First-principles data

Formula, System, Method, Remark, Passivation reaction energy (negative if exothermic) exchanging atoms with H2 molecules and F2 molecules (Fermi level at mid-gap of orthorhombic Hf0.5Zr0.5O2) [eV], Passivation reaction energy (negative if exothermic) from HF (Fermi level at mid-gap of orthorhombic Hf0.5Zr0.5O2) [eV]
O vacancy with added H and F near the interface of orthorhombic Hf0.5Zr0.5O2(100) on amorphous SiO2, 0.7 Å into the orthorhombic Hf0.5Zr0.5O2 from interface 1, r2SCAN meta-GGA, one site in one model; a lower state of another sort isn't counted; not checked against measurements, -5.25, -2.43